Simulation summary

Within AM05, Al₃GaN₃As (space group Cm) (remark: doubtful: it includes the strain energy of another functional's geometry) is found to have an energy of mixing from Ga4N3As and Al4N3As in the Cm structure of -34.26 meV/atom.